First-principles data

Q: What does r2SCAN+rVV10 give for monoclinic PdPt2Bi4 (C2/m, No. 12)?
A: The N(E_F) is 0.47 per eV per atom.

Q: What does DFT (r2SCAN) give for NbPd2Cu (I4/mmm)?
A: The absolute value of eQV_zz/h at the palladium nucleus is 18.5 MHz, the frequency of the uppermost Pd NQR line is 5.54 MHz, the principal EFG component V_zz at the Cu site is -1.11 ×10²¹ V/m², the asymmetry parameter η of the Cu EFG tensor is 0.00, the absolute value of eQV_zz/h at the copper nucleus is 5.93 MHz and the frequency of the uppermost Cu NQR line is 2.96 MHz.

Task: estimate the r2SCAN+U+rVV10 shifted to the HSE06 gap result for Co5(TeO3)4Cl2 (C2/c).
Answer: index of refraction at 52° to the a-axis for a wavelength of 589 nm 2.03, refractive index at 589 nm at 18° to the c axis 2.15 and RI at 589 nm (along b) 2.16

Q: What does DFT (r2SCAN) give for orthorhombic ZrMn2BC (Cmcm, No. 63)?
A: The stiffness coefficient c44 is 117 GPa, the stiffness coefficient c55 is 168 GPa and the stiffness coefficient c66 is 104 GPa.

Task: estimate the r2SCAN+rVV10 result for monoclinic Sr8IrAu2 (C2/m, No. 12).
Answer: maximum ρλ over the transport axes 45.0 ×10⁻¹⁶ Ω m²

Task: estimate the DFT (r2SCAN) result for tetragonal Ta5GaGe2 (I4/mcm, No. 140).
Answer: shear elastic modulus 126 GPa, Young modulus 315 GPa, Poisson ratio (ν) 0.25, crystal density 14 g/cc, hydrostatic bulk modulus 211 GPa and Ranganathan–Ostoja-Starzewski anisotropy index 0.05

Task: estimate the DFT (r2SCAN) result for rhombohedral Ca3Si9B36C (R3m, No. 160).
Answer: in-plane (ab) hole effective mass 0.97 m0 and m_h* (∥ c) 0.72 m0

Task: estimate the r2SCAN+rVV10 result for Sn4BiSb (Pmmm).
Answer: N(E_F) 0.50 per eV per atom

Task: estimate the r2SCAN+U result for triclinic Rb2Cu3PuF12 (P-1, No. 2).
Answer: saturation magnetization 0.12 T

Q: What does r2SCAN+rVV10 give for GaSnBiTe (R3m)?
A: The volume-normalized absorption cross section of a small nanosphere in water (400–700 nm) is 7.1 μm²/μm³ and the volume-normalized absorption cross section of a small nanosphere in water (700–1350 nm) is 0.94 μm²/μm³.

Q: What does DFT (r2SCAN) give for orthorhombic ZrNiZn2 (Cmcm, No. 63)?
A: The intraband plasma frequency is 3.98 eV, the Fermi-surface rms average of v_F is 3.95 ×10⁵ m/s, the λ × ρ_0 is 13.1 ×10⁻¹⁶ Ω m², the smallest intraband plasma frequency is 3.80 eV, the maximum plasma frequency is 4.26 eV and the resistivity × MFP along the best axis is 12.1 ×10⁻¹⁶ Ω m².

Q: What does DFT (r2SCAN) give for orthorhombic Zr3Zn5 (Cmcm, No. 63)?
A: The Zr 4d electron count per atom (filled states) is 3.6, the DOS-weighted average of E − E_F over occupied Zr 4d states is -1.52 eV, the Zn 3d electron count per atom (filled states) is 9.9 and the DOS-weighted average of E − E_F over occupied Zn 3d states is -7.23 eV.